Simulation summary

The (001) surface of orthorhombic TiNiSi (Pnma) (13.9 Å film) was studied in DFT-PBEsol, where its vacuum work function equals 3.98 eV.
A sheet of HfTiSe2Te2 (P2/m) (1 layer) was studied in DFT (LDA), where its cleaving energy equals 0.36 J/m^2.
Cs2PtC2 (P-3m1) was studied in HSE06@PBE, where its computed E_gap equals 2.04 eV.
A 2D sheet of CdCl2-type nickel diiodide (3 ML) was studied in DFT-PBEsol (remark: not the ground state), where its largest atomic spin magnetic moment equals 1.252 μB.
A 2D sheet of Bi2Te3 (bismuth(III) telluride) (R-3m) (3 ML) was studied in PBE+rVV10L, where its cleaving energy equals 0.31 J/m^2.
Within PBEsol+D3, the (11-20) surface of InGaAsSb (R3m) (6.6 Å film) (remark: doubtful: it includes the strain energy of another functional's geometry) is found to have a γ_surf of 0.63 J/m^2.
As measured, bulk HfS2 (P-3m1) has a band gap of 1.96 eV. Within HSE06@PBE, a 2D sheet of CdI2-type hafnium disulphide (layer number N = 1) is found to have a computed E_gap of 2.14 eV.
Within PBE+D3(BJ), Mg2PCl (P-6m2) is found to have a computed E_gap of 1.24 eV.
A 2D sheet of Mo2SeS3 was studied in DFT-PBEsol, where its ionisation energy equals 5.76 eV.
A sheet of TiS3 was studied in DFT-r2SCAN, where its ionisation energy equals 5.57 eV.
Within DFT-PBEsol, a neutral C vacancy (site 2 of 6) in HfSiC2 (P3m1) (36-atom cell, from the pure elements) is found to have an energy of formation of 1.94 eV.
Within DFT-PBEsol, the (11-20) surface of ZrTa2C3 (P-3m1) (9.6 Å film) is found to have a γ_surf of 3.59 J/m^2.
the InGaP2 (100) surface (Pmn2_1) (t_film = 4.0 Å) was studied in HSE06@PBE, where its ionisation energy equals 5.93 eV.
Within PET-OMat-S (machine-learned potential), In3Ga2 (I4/mmm) (remark: without LO-TO splitting) is found to have a highest phonon wavenumber at q = 0 (without LO–TO splitting) of 115 cm⁻¹.
Within LAK, the MgCd4Se3Te2 (11-20) surface (R3m) (t_film = 6.6 Å) is found to have a computed E_gap of 2.11 eV.
A N-for-O substitution in stishovite (silicon dioxide) (P4_2/mnm) (substitution level 1/16) was studied in DFT (LDA), where its net spin magnetic moment per cell equals 1 μB and its largest atomic spin magnetic moment equals 0.526 μB.